{"compound": "individual tungsten atom adsorbed on the (100) surface of copper under an equibiaxial compressive strain of 1.5%", "method": "r2SCAN+rVV10", "remark": "functionals disagree on its spin", "d(ad–Cu), shortest, most stable site [Å]": 2.50, "height above the topmost atom of the clean surface at the most stable adsorption site [Å]": 1.78, "Bader charge at the most stable site [e]": 0.26, "adatom spin moment magnitude (Hirshfeld) at the preferred adsorption site [μ_B]": 3.31}